Simulation summary

Compound  Symmetry  System  Method  Remark  Result
CaP3  -  (110) film, about 11 Å thick  rMS-RPBEl  -  N(E) within ~0.2 eV of E<sub>F</sub> 0.402 states/eV per atom
AlNbO<sub>4</sub> (010) surface  P2<sub>1</sub>2<sub>1</sub>2, no. 18  t<sub>film</sub> = 9.9 Å  TASK  -  calculated lowest direct bandgap 3.424 eV
Li<sub>5</sub>CuO<sub>4</sub> (100) surface  P-1, no. 2  t<sub>film</sub> = 6.6 Å  r2SCAN+D3(BJ)  -  E<sub>vac</sub> − E<sub>CBM</sub> 2.84 eV
Ba<sub>4</sub>CaAl<sub>5</sub>Sn  P-6m2, no. 187  V<sub>Ba</sub><sup>×</sup> center (14-fold site), 33 atoms/cell  LDA  -  N(E) within ~0.4 eV of E<sub>F</sub> 0.482 states/eV per atom
L12 TaRh3  Pm-3m  Cr substituting for Ta, 1 in 8  HSE06  doubtful  total spin magnetic moment of the cell 2.82 Bohr magnetons; highest spin magnetic moment among all atomic sites 3.291 Bohr magnetons
Hg5S2Te3  I-4m2  -  LDA  -  c<sub>44</sub> 15.69 GPa; Poisson's ratio from the Hill-averaged bulk and shear moduli 0.385; polycrystalline longitudinal elastic wave velocity v<sub>l</sub> 2.958 km s⁻¹; transverse sound velocity v<sub>t</sub> of the polycrystalline aggregate 1.279 km s⁻¹; elastic Debye temperature θ<sub>D</sub> 138.3 K
YLuBi<sub>2</sub>O<sub>8</sub>  C2, no. 5  -  SevenNet-0 (machine-learned potential)  -  volume per atom 13.5 Å3/atom
K3NaAu2As2  Pm  -  HSE06  -  ΔH<sub>f</sub> -0.54 eV per atom
CaPtGe  P31m, no. 157  Pt<sub>i</sub><sup>×</sup> center, 27 atoms/cell  HSE12s  -  N(E) within ~0.4 eV of E<sub>F</sub> 0.269 states/eV per atom
K<sub>2</sub>LaReN<sub>4</sub> (100) surface  I-4, no. 82  t<sub>film</sub> = 6.1 Å  PBEsol  -  E<sub>vac</sub> − E<sub>CBM</sub> 0.73 eV
Ca3Ga4Al2  C2/m  (010) surface, 8.8 Å film  HSE06  -  vacuum work function 3.84 eV
VGeSb  P4/nmm  -  PBEsol  -  c<sub>33</sub> 264.2 GPa; c<sub>44</sub> 99.47 GPa; Poisson's ratio from the Hill-averaged bulk and shear moduli 0.197; polycrystalline longitudinal elastic wave velocity v<sub>l</sub> 5.706 km s⁻¹; transverse sound velocity v<sub>t</sub> of the polycrystalline aggregate 3.506 km s⁻¹; elastic Debye temperature θ<sub>D</sub> 448.8 K
Cu<sub>4</sub>In<sub>3</sub>GaO<sub>8</sub>  P2/m, no. 10  S<sub>O</sub> center (site 3 of 4), 1 out of 16  r2SCAN+D4  -  calculated largest energy gap near the Fermi level 0.742 eV; calculated E<sub>LUMO</sub> − E<sub>HOMO</sub> 0.742 eV
Mg<sub>2</sub>Zr<sub>2</sub>Zn  -  (001) film, thickness ≈ 10 Å, indices referred to the ordered cell, Hg substituted for the outermost Mg  optB88-vdW  -  vacuum work function 4.24 eV
La<sub>4</sub>Ni<sub>3</sub>Sb<sub>8</sub>  Fmm2, no. 42  V<sub>Sb</sub><sup>×</sup> center (site 2 of 3), 30 atoms/cell  PBEsol  -  N(E) within ~0.4 eV of E<sub>F</sub> 0.566 states/eV per atom
Ti<sub>2</sub>MnRh<sub>2</sub>CuGa<sub>2</sub>  P-4m2, no. 115  Rh<sub>Cu</sub><sup>×</sup> center, 32-atom cell, μ<sub>i</sub> = μ<sub>i</sub>(pure element)  HSE06  doubtful: it includes the strain energy of another functional's geometry  E<sub>f</sub> -1.71 eV